Calculated properties

Rb$_4$Ca$_3$F$_{10}$ (space group I4/mmm, tetragonal) by r²SCAN → CBM effective mass 0.62 m_e
Bi$_3$MnS$_6$ (space group P2$_1$/m, monoclinic) by r²SCAN → CBM effective mass 1.80 m_e
SrCaPo$_2$ (space group R$\bar{3}$m, rhombohedral) by r²SCAN+rVV10 → CBM effective mass 0.36 m_e
Na$_3$NbF$_8$ (space group C2/c, monoclinic) by r²SCAN → CBM effective mass 18.00 m_e
Cs3AcNp2O9 (space group P-3m1) by r²SCAN → CBM effective mass 7.10 m_e
C8H18N4O3 (space group C2/c) by r²SCAN+rVV10 → CBM effective mass 1.30 m_e
RaPbI4 (space group C2/m) by r²SCAN+rVV10 → CBM effective mass 0.51 m_e
C$_{17}$H$_{10}$ClN$_3$O$_2$ (space group P$\bar{1}$, triclinic) by r²SCAN+rVV10 → CBM effective mass 5.30 m_e
C$_8$H$_5$Mn$_2$NO$_8$ (space group P$\bar{1}$, triclinic) by r²SCAN+rVV10 → CBM effective mass 19.00 m_e
CeNpO$_2$Te (space group I4mm, tetragonal) by r²SCAN → CBM effective mass 3.50 m_e
Np(PO$_4$)F$_2$ (space group Pmmn, orthorhombic) by r²SCAN+rVV10 → CBM effective mass 21.00 m_e
AcAgHg2F8 (space group I-4m2) by r²SCAN → CBM effective mass 0.49 m_e
Ba$_3$Fe$_2$HfO$_8$ (space group P$\bar{3}$m1, trigonal) by r²SCAN+U → CBM effective mass 7.30 m_e
C$_4$H$_{12}$AlN (space group P2$_1$/c, monoclinic) by r²SCAN+rVV10 → CBM effective mass 2.40 m_e
MgMn2Ge4O12 (space group C2) by r²SCAN+U → CBM effective mass 1.20 m_e
TiSb(PO$_4$)$_3$ (space group R3c, rhombohedral) by r²SCAN → CBM effective mass 2.90 m_e
MgBr6 (space group P-1) by r²SCAN+rVV10 → CBM effective mass 0.44 m_e
NaGeSe2 (space group P2/m) by r²SCAN+rVV10 → CBM effective mass 0.22 m_e
RhPSe (space group Pca2$_1$, orthorhombic) by r²SCAN → CBM effective mass 0.45 m_e
YZnInS$_3$ (space group Cmcm, orthorhombic) by r²SCAN → CBM effective mass 0.79 m_e
Ba$_3$NpHf$_2$O$_9$ (space group P$\bar{3}$m1, trigonal) by r²SCAN → CBM effective mass 41.00 m_e
Ti$_2$Pd$_2$InSb (space group I$\bar{4}$2d, tetragonal) by r²SCAN → CBM effective mass 1.10 m_e
Cs$_3$OsF$_7$ (space group P4/mbm, tetragonal) by r²SCAN → CBM effective mass 20.00 m_e
C$_2$H$_9$GaN$_2$ (space group Cc, monoclinic) by r²SCAN+rVV10 → CBM effective mass 2.00 m_e
Ca$_3$GeO (space group Pnma, orthorhombic) by r²SCAN → CBM effective mass 0.18 m_e
La$_4$O$_3$N$_2$ (space group C2/m, monoclinic) by r²SCAN → CBM effective mass 1.10 m_e
Y$_2$Au$_5$F$_{21}$ (space group P2/c, monoclinic) by r²SCAN → CBM effective mass 7.60 m_e
CoMoO3(SeO3)·H2O (space group P-1) by r²SCAN+U → CBM effective mass 16.00 m_e
Y$_2$Ag$_2$Te$_3$S (space group Cm, monoclinic) by r²SCAN+rVV10 → CBM effective mass 0.62 m_e
Rb2MnFeH6 (space group P-3m1) by r²SCAN → CBM effective mass 1.10 m_e
RbBa$_2$PtO$_4$ (space group I4/mmm, tetragonal) by r²SCAN → CBM effective mass 6.50 m_e
Mg$_3$InGaO$_6$ (space group R3m, rhombohedral) by r²SCAN → CBM effective mass 0.33 m_e